Calculated properties

We ran SG4 on RuCoAl2 (Cmmm) and found that its density of states within about 0.4 eV of the Fermi energy is 0.623 states/eV per atom, its modulus of rigidity (Hill average) is 119.7 GPa, its VRH-averaged elastic modulus E is 300.1 GPa, its c11 is 325.6 GPa, its c12 is 132.4 GPa and its c13 is 143.2 GPa. We ran hybrid DFT (HSE06) on Ru_Nb (7-fold site) in niobium selenide Nb5Se4 (I4/m) (1 in every 15 substituted) and found that its density of states within about 0.4 eV of the Fermi energy is 0.414 states/eV per atom. When a neutral Ta vacancy in Hf2TiTaN (P4/mmm) (40-atom cell) is calculated with DFT (r2SCAN), the density of states within about 0.4 eV of the Fermi energy is 0.678 states/eV per atom. When the yttrium cobalt aluminum germanide Y2Co3AlGe4 (P-4m2) is calculated with rVV10, the density of states within about 0.4 eV of the Fermi energy is 0.671 states/eV per atom and the largest atomic spin magnetic moment is 0.000 μB. When neutral V_Co (next to 2 Co and 10 Mn) in Mn-Co compound Mn5Co3 (Cmmm) (simulation box of 32 atoms) is calculated with DFT-PBEsol (remark: doubtful), the density of states within about 0.4 eV of the Fermi energy is 1.312 states/eV per atom, the spin polarization near the Fermi level is 19.99 %, the total magnetization of the cell is 8.744 μB and the largest atomic spin magnetic moment is 1.647 μB. When neutral V_Nb in Nb-Cr compound NbCr (Pm-3m) (simulation box of 32 atoms) is calculated with r²SCAN+rVV10, the density of states within about 0.4 eV of the Fermi energy is 1.087 states/eV per atom. When Se_S (3-fold site) in lanthanum chromium sulfide LaCr6S8 (R-3) (1 in every 16 substituted) is calculated with DFT (r2SCAN), the density of states within about 0.4 eV of the Fermi energy is 0.407 states/eV per atom. When Fe substituting for Pt (5-fold site) in Sr3Pt4Ga7 (P-1) (1 in 8) is calculated with hybrid DFT (HSE06), the density of states within about 0.4 eV of the Fermi energy is 0.352 states/eV per atom, the spin polarization near the Fermi level is -0.43 %, the total magnetization of the cell is 2.99 μB and the largest atomic spin magnetic moment is 3.077 μB.